Calculated properties

trigonal Ru2Sr3LiO9 in No. 147, Ca dopant on a Sr site (Ca_Sr) (site 1 of 2), 1 out of 9 by r2SCAN meta-GGA (remark: doubtful: the cell's symmetry or starting geometry may have kept it from a lower structure) -> substitutional energy 0.49 eV
Na19Li12Mg in Fm-3m by r2SCAN-L -> near-Fermi-level density of states (DOS, window half-width ≈ 0.4 eV) 0.502 states/eV per atom
monoclinic Al3Ga2InScN7 in No. 8 by DFT (PBEsol) -> theoretical energy band gap 2.05 eV
tetragonal NiLaSiN in No. 129, C dopant on a N site (C_N), 1 out of 8 by SCAN+rVV10 (remark: doubtful: it includes the strain energy of another functional's geometry) -> substitutional energy 2.87 eV
VCo4Al5 in P4/mmm by SCAN+rVV10 -> near-Fermi-level density of states (DOS, window half-width ≈ 0.2 eV) 0.410 states/eV per atom
orthorhombic CuNiSc in No. 63 by PET-OMat-S (machine-learned potential) (remark: without LO-TO splitting) -> maximum zone-center phonon frequency (no LO-TO splitting) 248 cm-1
monoclinic Sn4Ti6Zr in No. 12, Sb dopant on a Sn site (Sb_Sn) (12-fold site), 1 out of 12 by vdW-DF2 (remark: doubtful: it includes the strain energy of another functional's geometry) -> substitutional energy -0.27 eV
orthorhombic Zn3CuSr(100) surface in No. 63, d_slab = 9.0 Å by DFT (PBEsol) -> workfunction 3.61 eV
orthorhombic IrW3Ta4 in No. 47, Ti dopant on a Ta site (Ti_Ta) (next to 2 Ir and 6 W), 1 out of 16 by r2SCAN-L -> near-Fermi-level density of states (DOS, window half-width ≈ 0.4 eV) 0.542 states/eV per atom
orthorhombic MgCaGe(100) surface in No. 62, d_slab = 14.8 Å by HSE06 hybrid DFT -> theoretical smallest direct gap 0.525 eV
tetragonal PtRh in No. 141, neutral missing Pt atom (V_Pt), 32-atom supercell by r2SCAN+SOC -> near-Fermi-level density of states (DOS, window half-width ≈ 0.4 eV) 1.452 states/eV per atom
SnTi2Hf2S10, Te dopant on a S site (Te_S) (next to 1 Sn and 2 Ti) in a sheet, 1 out of 30 by HISS -> ionization energy 7.03 eV
trigonal Pt2RhMg3(10-10) surface in No. 164, d_slab = 7.6 Å by optPBE-vdW (remark: doubtful: it includes the strain energy of another functional's geometry) -> γ_surf 1.76 J/m2
Ta5Mo2 in R-3m by rev-vdW-DF2 -> near-Fermi-level density of states (DOS, window half-width ≈ 0.4 eV) 0.952 states/eV per atom
tetragonal ZnPd6Mo in No. 123, neutral missing Zn atom (V_Zn), 32-atom supercell by SG4 -> near-Fermi-level density of states (DOS, window half-width ≈ 0.4 eV) 0.734 states/eV per atom
tetragonal HgCu2SiS4 in No. 121 by PET-OMAD-S (machine-learned potential) -> formation enthalpy -0.45 eV per atom
orthorhombic Ag2FeLa5(100) surface in No. 55, d_slab = 9.1 Å by vdW-DF3-opt2 -> workfunction 3.04 eV
trigonal IrBaSbO6 in No. 149, neutral H in an interstitial position (H_i), 27-atom supercell, elemental reference states by r2SCAN+D3(BJ)-ATM (remark: doubtful: it includes the strain energy of another functional's geometry) -> E_f -0.64 eV
orthorhombic RuSrBa2O5 in No. 71 by OFR2 -> near-Fermi-level density of states (DOS, window half-width ≈ 0.4 eV) 0.359 states/eV per atom, DOS spin polarization near EF -20.24 %, max. atomic spin moment ms 0.406 μ_B
tetragonal MnKTe2(100) surface in No. 119, d_slab = 8.5 Å by vdW-DF-C09 -> near-Fermi-level density of states (DOS, window half-width ≈ 0.2 eV) 0.356 states/eV per atom, DOS spin polarization near EF 54.22 %, max. atomic spin moment ms 4.012 μ_B
monoclinic Zn2PdCaGe in No. 5, Al dopant on a Zn site (Al_Zn) (5-fold site), 1 out of 10 by DFT (PBEsol) -> near-Fermi-level density of states (DOS, window half-width ≈ 0.4 eV) 0.466 states/eV per atom
tetragonal CuPdHf(110) surface in No. 107, d_slab = 14.3 Å by r2SCAN meta-GGA -> workfunction 4.42 eV
hexagonal Ni3HfGe2(10-10) surface in No. 194, d_slab = 3.5 Å by DFT (PBEsol) -> γ_surf 1.87 J/m2
hexagonal ZnCaPH in No. 186, neutral missing H atom (V_H), 32-atom supercell by HSE06 hybrid DFT -> theoretical E_LUMO − E_HOMO 0.497 eV, total spin moment ms of the cell 1 μ_B, max. atomic spin moment ms 0.113 μ_B
orthorhombic Pb5SSe2Te2 in No. 42, Br dopant on a Te site (Br_Te) (site 1 of 2), 1 out of 6 by SevenNet-0 (machine-learned potential) -> substitutional energy -0.77 eV
monoclinic Nb6Ta2AsP7 in No. 6, neutral Nb self-interstitial (Nb_i), 32-atom supercell, elemental reference states by r2SCAN meta-GGA -> E_f 5.91 eV
rhombohedral ordered AlAs0.5Sb0.5 in No. 166, neutral missing Al atom (V_Al), 28-atom supercell, elemental reference states by r2SCAN meta-GGA -> E_f 0.33 eV
cubic SnNiBa in No. 198 by DFT (PBEsol) -> near-Fermi-level density of states (DOS, window half-width ≈ 0.4 eV) 0.436 states/eV per atom, Hill shear modulus 18.89 GPa, Young's modulus E in the Hill approximation 50.54 GPa, c11 76.62 GPa, c12 39.71 GPa, c44 19.18 GPa
orthorhombic PtWCr2 in No. 40 by DFT (PBEsol) -> mean bond length at the W site for 14-fold coordination 2.771 Å
trigonal NbZr2Hf2S10 in No. 156, neutral missing Hf atom (V_Hf) (site 2 of 2), 45-atom supercell, elemental reference states by MACE-MPA-0 (machine-learned potential) (remark: doubtful: it includes the strain energy of another functional's geometry) -> E_f 6.46 eV
tetragonal Mo2CaSrO8 in No. 119, neutral missing Mo atom (V_Mo) (site 2 of 2), 36-atom supercell, elemental reference states by DFT-LDA (remark: doubtful: it includes the strain energy of another functional's geometry) -> E_f 16.57 eV
hexagonal InZn3Ag3(0001) surface in No. 176, d_slab = 4.6 Å by r2SCAN meta-GGA (remark: doubtful) -> near-Fermi-level density of states (DOS, window half-width ≈ 0.2 eV) 0.512 states/eV per atom